clean Cu(111) surface, C atom (bonded to 3 H and C; one of 3 alike) of intact adsorbed GaEt3, areal coverage of 1.14 per square nanometer
functional: PBEsol ΔSCF on r²SCAN+rVV10 geometries
remark: its lab check passed, but had no case like this
C 1s XPS peak position on a Fermi-referenced binding-energy scale calibrated with one measured line: 283.92 eV

clean silicon (100) surface with p(2×2) dimer buckling, band of the Hf-N stretch of N bonded to two C and Hf (mixed with the rock of CH3 bonded to C; skeletal bend at N bonded to two C and Hf; 2 modes per cell) at the reacting site after the step Hf(NEtMe)4 → Hf(NEtMe)3* + NEtMe*, cell covering 1.2 square nanometres
functional: PBEsol
remark: the product may have lower forms
intensity-weighted band center in the harmonic approximation: 565 cm^-1